Calculated properties

monoclinic AsAuO4 (C2/c) | DFT-r2SCAN (remark: without LO-TO splitting) | highest Γ-point phonon frequency: 864 cm^-1
rhombohedral AsLa8S4Se3 (R-3m) | DFT-r2SCAN | electron-phonon coupling parameter λ_ep: 0.32 | relative contribution of the three lowest phonon branches to λ: 5 % | superconducting T_c: 0.00 K | anisotropic T_c: 0.00 K | renormalized Sommerfeld coefficient γ_0(1 + λ_ep): 23 mJ/(K² mol of formula units) | DOS at E_F summed over both spin channels: 0.47 per eV per atom
Li8PtO6 (R-3) | DFT-r2SCAN | highest polar LO phonon frequency: 770 cm^-1
HgGeTe (P3m1) | r2SCAN+rVV10 | closest Ge–Te contact distance: 2.82 Å | closest Hg–Ge contact distance: 2.95 Å